compound, system, theory, new O-C bond length in the product [Å], new H-C bond length in the product [Å]
4H-SiC(000-1) with all other sites capped by H, "reaction H2O(g) → OH* + H* (dissociative adsorption) at two neighbouring top atoms (bare C and bare C), 0.98 nm² simulation cell", r²SCAN+rVV10, 1.48, 1.10